DFT results

AlN (aluminum nitride), O replacing N paired with Zn replacing Al, charge +1, spin 1/2, about Cs symmetry, nucleus: N with 4 Al at 1.89 Å, 2.95 Å from the atom with the most spin, mean of 2 alike | DFT-HSE06 | ¹⁴N principal hyperfine coupling constant (smallest in magnitude) -0.56 MHz | principal component of A(¹⁴N) with the second-largest magnitude -0.59 MHz | largest-magnitude principal value of the ¹⁴N hyperfine tensor 6.88 MHz | part of the ¹⁴N hyperfine constant a$_{iso}$ due to core-electron spin polarization -2.39 MHz